With r²SCAN, we obtain for Y4RhIn3 (P4/mmm) an elastic constant (C11) of 97.1 GPa, an elastic constant (C12) of 51.8 GPa, an elastic constant (C13) of 60.7 GPa, an elastic constant (C33) of 88.7 GPa, an elastic constant (C44) of 42.8 GPa and an elastic constant (C66) of 37.8 GPa.

Calculations on Sr2ZnSb2 (Ibam) with r²SCAN+rVV10 yield an elastic constant (C11) of 75.0 GPa, an elastic constant (C12) of 26.4 GPa, an elastic constant (C13) of 24.1 GPa, an elastic constant (C22) of 83.9 GPa, an elastic constant (C23) of 18.5 GPa and an elastic constant (C33) of 76.8 GPa.

With r²SCAN+rVV10, we obtain for zirconium tritelluride (P21/m) an elastic constant (C46) of 0.0 GPa.

With r²SCAN+U, we obtain for TiTaV2O6 (P1) an elastic constant (C24) of -5.0 GPa, an elastic constant (C25) of 8.2 GPa, an elastic constant (C26) of -2.4 GPa, an elastic constant (C34) of 2.2 GPa, an elastic constant (C35) of 5.1 GPa and an elastic constant (C36) of 0.7 GPa.